Simulation summary

Compound	Symmetry	Functional	Remark	E − E(P63/mmc, form 1) [meV/atom]
WC-type NbN	P-6m2	GGA-PBEsol	doubtful: it includes the strain energy of another functional's geometry	-204.2